Computed values

| Compound | Case | Theory | Remark | NQCC C_Q for ¹⁷O [MHz] |
|---|---|---|---|---|
| a-In-Ga-O (cation ratio In:Ga = 2:1) | O atom (bonded to 3 In and 1 Ga; 3.12 Å from the defect) at interstitial H (charge +1; as a hydroxyl; nearest metals In at 2.5 Å, In at 2.6 Å, Ga at 2.6 Å, In at 3.0 Å and In at 3.3 Å) | HSE06 on r2SCAN geometries | such values missed their lab check; a learned potential made the glass | -1.88 |
| amorphous Ga-Zn oxide (Ga:Zn = 2:1) | O atom (bonded to 2 Ga and 1 Zn; 3.85 Å from the defect) (the higher in coupling of 2 such) at interstitial H (charge +1; as a hydroxyl; nearest metals Zn at 2.4 Å, Zn at 2.5 Å, Ga at 2.6 Å, Zn at 2.7 Å and Ga at 3.0 Å) | LAK on r2SCAN geometries | such values missed their lab check; a learned potential made the glass; includes a lasting rearrangement of the glass | 5.00 |